{"compound": "CsCrI3", "space_group": "Pbcn", "experiment": "CsCrI3 (β, Pbcn): ordered moment = 3.16 μB (for Cr, 1.2 K, neutron diffraction)", "method": "PBEsol", "largest spin moment on one atom [μB]": 3.726}
{"compound": "ZnCrPO5", "space_group": "P-1", "method": "MS-B86bl", "largest spin moment on one atom [μB]": 2.783}
{"compound": "hexagonal Ho2O3", "method": "HSE06", "remark": "not the ground state", "largest spin moment on one atom [μB]": 3.937}
{"compound": "Rb2MnI6", "space_group": "Fm-3m", "method": "HISS", "largest spin moment on one atom [μB]": 4.282}
{"compound": "monoclinic Li3SbNi2O6", "space_group": "C2/m", "system": "(010) facet, 8.9 Å film", "method": "r2SCAN", "largest spin moment on one atom [μB]": 1.658}
{"compound": "M-type TaYO4", "system": "C(O) (3-fold site), 12.5% C", "method": "PBEsol", "remark": "doubtful: two programs disagree under PBEsol", "largest spin moment on one atom [μB]": 0.933}
{"compound": "tetragonal FeCs2F4", "space_group": "I4/mmm", "method": "PBE0", "largest spin moment on one atom [μB]": 3.739}
{"compound": "orthorhombic NiGdO3", "space_group": "Pnma", "method": "HISS", "largest spin moment on one atom [μB]": 6.932}
{"compound": "U2N3", "space_group": "P-3m1", "method": "HSE06", "largest spin moment on one atom [μB]": 1.251}
{"compound": "MgNi4O8", "space_group": "R-3m", "method": "PBEsol", "remark": "doubtful: the moment doesn't fit the electron count, so bands are partly filled on this k-mesh", "largest spin moment on one atom [μB]": 1.434}
{"compound": "Zn2VO4", "space_group": "C2/m", "system": "(100) surface, 10.2 Å film", "method": "r2SCAN", "largest spin moment on one atom [μB]": 0.873}
{"compound": "trigonal FeRuSrO6", "space_group": "P312", "method": "PBEsol", "remark": "doubtful", "largest spin moment on one atom [μB]": 1.721}
{"compound": "orthorhombic PdCrAs", "space_group": "Pnma", "system": "(001) facet, 7.5 Å film", "method": "HSE06", "remark": "doubtful: the result may have an error that comes from the set-up or the analysis", "largest spin moment on one atom [μB]": 3.618}
{"compound": "orthorhombic IrCs2OCl5", "space_group": "Cmcm", "system": "Se(O), 1 in 4", "method": "r2SCAN", "remark": "doubtful", "largest spin moment on one atom [μB]": 0.843}
{"compound": "MoSn2O6", "space_group": "P42/mnm", "system": "(001) surface, 4.9 Å film", "method": "HSE06", "largest spin moment on one atom [μB]": 0.166}
{"compound": "orthorhombic MnUO4", "space_group": "Imma", "method": "PBEsol+SOC", "remark": "doubtful: the moment doesn't fit the electron count, so bands are partly filled on this k-mesh", "largest spin moment on one atom [μB]": 4.081, "largest orbital moment on one atom, in size [μB]": 0.329}
{"compound": "tetragonal Zn2CoTi3", "space_group": "P4/mmm", "system": "Ni(Co), 1 in 4", "method": "PBEsol", "remark": "doubtful: two programs disagree under PBEsol", "largest spin moment on one atom [μB]": 0.073}
{"compound": "tetragonal MnCuRbS2", "space_group": "I-4m2", "method": "LDA", "largest spin moment on one atom [μB]": 3.974}
{"compound": "monoclinic LuSeO3F", "space_group": "P2_1/m", "system": "H(O) (3-fold site), 1 in 12", "method": "r2SCAN", "remark": "doubtful: differences from other cells or methods may come from unequal k-meshes, smearings or other settings", "largest spin moment on one atom [μB]": 0.178}
{"compound": "rhombohedral MnLaO3", "experiment": "MnLaO3 (orthorhombic, Pnma): ordered moment = 3.7 μB (for Mn, 4.2 K)", "method": "v2-sregTM", "largest spin moment on one atom [μB]": 3.663}
{"compound": "Ti3CrTe8", "space_group": "R-3m", "method": "HSE06", "largest spin moment on one atom [μB]": 3.308}
{"compound": "orthorhombic NbTiO4", "space_group": "Pmma", "method": "HSEsol", "largest spin moment on one atom [μB]": 0.329}
{"compound": "monoclinic Sn2MnO2Cl2", "space_group": "C2/m", "system": "2D slab, 2 layers", "method": "SCAN+rVV10", "remark": "not the ground state", "largest spin moment on one atom [μB]": 4.493}
{"compound": "trigonal MnMg2I6", "space_group": "P-31m", "system": "2D slab, 2 layers", "method": "rVV10", "largest spin moment on one atom [μB]": 4.514}